* RbBaHf6N9 (Imm2): r²SCAN net moment 0.0 μB/atom